First-principles data

[r2SCAN ΔSCF on HSE06 geometries] Al2O3 film on the As-terminated In0.5Ga0.5As(001) substrate, As atom (bonded to 1 H at 1.52 Å, 1 Ga at 2.49 Å, 1 Al at 2.57 Å and 1 In at 2.79 Å; 1.0 Å into the In0.5Ga0.5As from the interface) in a stack (remark: atoms' shifts narrowly missed their lab check; one small model of the interface; the alloy is an ordered stand-in): As 3d core-electron binding energy shift (ΔCEBE), with the In0.5Ga0.5As interior average set to zero = 0.80 eV
[PBEsol ΔSCF on r2SCAN geometries] cubic BAs (space group F-43m), vacancy of B next to interstitial H, charge -2, atom: As with 3 B at 2.07 Å, 2.0 Å from the defect (remark: such values missed their lab check): ΔEB(As 3d) relative to the perfect crystal = -2.02 eV
[r2SCAN ΔSCF] zinc-blende AlAs (space group F-43m), O on As's site, charge +1, atom: As with 4 Al at 2.39 to 2.49 Å, 4.6 Å from the defect (remark: such values missed their lab check): ΔEB(As 3d) relative to the perfect crystal = 0.50 eV, As 3d initial-state CLS vs. defect-free bulk = 0.52 eV, ΔEB(As 3d) due to final-state effects (vs. the pristine host) = -0.02 eV
[PBEsol ΔSCF on r2SCAN geometries] alpha-quartz SiO2 (space group P3221), As on Si's site next to a vacancy of O, charge -1, atom: As with 3 O at 1.82 to 2.06 Å and 1 Si at 2.60 Å, part of the defect (remark: such values missed their lab check): As 3d BE shift referenced to the arsenic-on-silicon defect with charge +1 = -4.87 eV
[PBEsol ΔSCF on r2SCAN geometries] zinc-blende gallium(III) arsenide, Ga-site Sn (Sn(Ga)), charge +1, atom: As with 3 Ga at 2.47 Å and 1 Sn at 2.60 Å, 2.6 Å from the defect (remark: such values missed their lab check; one k-point can split like atoms by about 0.3 eV): ΔEB(As 3d) relative to the perfect crystal = 0.43 eV
[PBEsol ΔSCF on r2SCAN geometries] alpha-Al2O3 (space group R-3c), As on Al's site, charge 0, atom: As with 6 O at 2.03 to 2.14 Å, part of the defect (remark: such values missed their lab check): As 3d BE shift referenced to the arsenic-on-aluminum defect with charge +2 = -2.57 eV
[PBEsol ΔSCF on HSE06 geometries] In0.5Al0.5As/In0.5Ga0.5As(001) with the In0.5Al0.5As coherently strained to the substrate, As atom (bonded to 2 Ga at 2.49 Å and 2 In at 2.62 Å; 9.5 Å into the In0.5Ga0.5As from the interface) in a stack (remark: atoms' shifts narrowly missed their lab check; one small model of the interface; the alloy is an ordered stand-in): As 3d core-electron binding energy shift (ΔCEBE), with the In0.5Ga0.5As interior average set to zero = 0.00 eV, initial-state ΔBE(As 3d) vs. mean line in the In0.5Ga0.5As interior = 0.00 eV, As 3d final-state shift vs. the mean BE inside the In0.5Ga0.5As layer = 0.00 eV
[HSE06 ΔSCF on r2SCAN geometries] diamond-cubic germanium (space group Fd-3m), N-As pair (N(Ge)–As(Ge)), at the measured lattice, charge 0, atom: As with 3 Ge at 2.45 to 2.46 Å and 1 N at 3.14 Å, part of the defect (remark: such values missed their lab check; one k-point can split like atoms by about 0.3 eV): As 3d BE shift referenced to the arsenic-on-germanium defect with charge +1 = -1.08 eV